- CoIrLu2 (space group #123): BLYP net magnetic moment μ 0.10 μB per atom
- RhPtMnTa (space group #119): PBEsol net magnetic moment μ 0.00 μB per atom